Calculated properties

Crystal  Space group  Method  net magnetization [μB per atom]
FeF3  P-31c  r2SCAN+U  0.00